Simulation summary

compound & space group & system & functional & remark & result \\
\hline
rhombohedral Mg3 O4 Zn1 & R-3m & under uniaxial strain of -0.8% in the [1-100] direction & PBEsol & - & volume per atom 9.4 Å^3/atom \\
orthorhombic Al2 As3 Ga1 & Imm2 & under an applied pressure of 1 GPa & HSE06 & - & theoretical lowest direct band-gap energy E$_{dir}$ 2.424 eV \\
trigonal Pt5 Se6 Te4 & P3m1 & under an applied pressure of 0.5 GPa & optB86b-vdW & - & density of states within about 0.4 eV of the Fermi energy 0.344 states/eV per atom \\
AuF3 & P6322 & - & PBEsol & - & volume per atom 14.4 Å^3/atom \\
orthorhombic Ir1 Pt1 V1 W1 & Pmmm & - & PBEsol & - & lowest optical phonon frequency at Γ (imaginary shown as negative) 88.81 1/cm; EPC constant λ 0.356; electronic MFP λ$_e$ (T = 300 K) 9.361 nm \\
rhombohedral As1 Cl1 Sr2 & R-3m & - & PBEsol+D3 & - & volume per atom 29.6 Å^3/atom \\
rhombohedral As1 Cu1 Se1 Sn1 & R3m & - & LDA & - & density of states within about 0.2 eV of the Fermi energy 0.104 states/eV per atom \\
trigonal C3 Si1 Ta1 W1 & P3m1 & - & optB88-vdW & - & volume per atom 12.5 Å^3/atom \\
rhombohedral Ga1 In3 N5 Sc1 & R3m & - & HSE06 & - & theoretical band-gap energy 1.43 eV \\
Eu6STe5 & C2/m & - & MACE-MPA-0 (machine-learned potential) & - & lowest optical phonon frequency at Γ (imaginary shown as negative) 48.48 1/cm \\
RuSi & Pnma & on the lattice of PtSi & HISS & - & density of states within about 0.2 eV of the Fermi energy 0.430 states/eV per atom \\
tetragonal Au1 Cu2 Pd5 & I4/mmm & - & r2SCAN+SOC & - & enthalpy of formation -0.08 eV/atom \\
tetragonal Cu2 Hf1 Mg1 Te4 & I-42m & - & PBE0 & - & volume per atom 30.3 Å^3/atom \\
tetragonal As1 La1 Ta1 & P4/nmm & - & MS-PBEl & - & enthalpy of formation -0.76 eV/atom \\
rhombohedral Mg1 N1 Zr2 & R3m & - & PBEsol & - & enthalpy of formation -0.97 eV/atom \\
Zr2B & R3m & - & HISS & - & theoretical band-gap energy 0.00 eV \\
Ca3SeTe2 & Immm & - & HSE06 & - & volume per atom 30.4 Å^3/atom \\
CdIn4P4Se & R3m & - & MACE-MPA-0 (machine-learned potential) & - & C$_{44}$ 19.14 GPa; Poisson's ratio (Hill) 0.329; polycrystalline P-wave velocity 4.430 km s⁻¹; transverse sound velocity v$_t$ of the polycrystalline aggregate 2.238 km s⁻¹; elastic Debye temperature θ$_D$ 248.4 K \\
monoclinic S8 Sn1 Ti1 V2 & P2/m & - & PBEsol & - & density of states within about 0.4 eV of the Fermi energy 0.542 states/eV per atom; spin polarization around the Fermi energy 61.60 %; largest single-site spin moment (m$_{max}$) 0.996 μ_B \\
monoclinic Cd1 S2 Se1 Te1 Zn3 & Cm & - & PBEsol & - & Hill-averaged shear modulus G$_H$ 23.13 GPa; Young's modulus (Voigt–Reuss–Hill average) 61.37 GPa; highest Gamma-point phonon wavenumber of the calculated cell 284.9 1/cm; E$_{mix}$ (ref. CdZn$_3$S$_3$Te and CdZn$_3$Se$_3$Te, both Cm) 5.347 meV per atom; Poisson's ratio (Hill) 0.327; polycrystalline P-wave velocity 4.179 km s⁻¹ \\
monoclinic Ag1 Rb1 S4 Sb2 & C2 & - & LDA & doubtful: it includes the strain energy of another functional's geometry & enthalpy of formation -0.43 eV/atom \\
rhombohedral Al3 Lu2 Pt1 & R-3m & - & PBEsol & - & enthalpy of formation -0.79 eV/atom \\
cubic Cl6 Cs2 Ir1 Tl1 & Fm-3m & - & HSE06 & - & enthalpy of formation -1.37 eV/atom \\
Ta10VMo & C2/m & - & PET-OMat-S (machine-learned potential) & - & compression modulus 189 GPa \\
hexagonal Ru6 Ta1 W1 & P-6m2 & - & r2SCAN & - & volume per atom 14.3 Å^3/atom \\
Ta4InC2P & P-6m2 & - & HSE06 & - & volume per atom 14.5 Å^3/atom \\
monoclinic In3 S6 Sc2 Y1 & C2/m & - & PBEsol & without LO-TO splitting & highest-frequency Γ mode without LO–TO splitting 292 1/cm \\
Al2B3N5 & I-4m2 & at 2 GPa & PET-MAD-S 1.6 (machine-learned potential) & - & volume per atom 7.5 Å^3/atom \\
trigonal Ag2 Cs1 K1 Te2 & P-3m1 & - & PBEsol & - & C$_{13}$ 11.41 GPa; C$_{33}$ 26.69 GPa; C$_{44}$ 12.05 GPa; Poisson's ratio (Hill) 0.258; polycrystalline P-wave velocity 2.994 km s⁻¹; transverse sound velocity v$_t$ of the polycrystalline aggregate 1.710 km s⁻¹ \\
orthorhombic Ir1 Si2 Ti1 & Pmc2$_1$ & - & PET-OMat-S (machine-learned potential) & - & volume per atom 14.4 Å^3/atom \\
β-PtAl & - & - & AM05 & - & density of states within about 0.2 eV of the Fermi energy 0.329 states/eV per atom; average v$_F$ 10.20 10⁵ m/s \\
Sc2SnSe3S & Cm & - & PBEsol & - & Hill-averaged shear modulus G$_H$ 24.47 GPa; Young's modulus (Voigt–Reuss–Hill average) 63.01 GPa; highest Gamma-point phonon wavenumber of the calculated cell 305.1 1/cm; E$_{mix}$ (ref. Sc$_2$SnSe$_4$ and Sc$_2$SnS$_4$, both C2/m) -3.490 meV per atom; Poisson's ratio (Hill) 0.288; polycrystalline P-wave velocity 4.263 km s⁻¹ \\